Calculated properties

Within hybrid DFT (HSE06), Sn₇FeHg₈Ag₁₆Se₈S₂₄ (#8) is found to have a theoretical band gap of 0.00 eV.
Within r²SCAN+U, Cu3ZnV4O14 (P1) is found to have a density of 3.88 g/cm³ and an energy above competing phases of 2 meV/atom.
Y4Se3S2 (C2/m) was studied in DFT-PBEsol, where its bulk modulus equals 60 GPa.
Within DFT (r2SCAN), Mg4Zn11BeS16 (I-42m) is found to have a net moment of 0.00 μB per atom.